Simulation summary

With linear response in PBEsol, we obtain for 1T-Te₂Zr an electron-phonon coupling parameter λ_el-ph of 0.39.
Calculations on trigonal Ba₂H₆Mg (P3̄m1, no. 164) with r2SCAN+rVV10 yield a net spin moment of 0.0 μB/atom.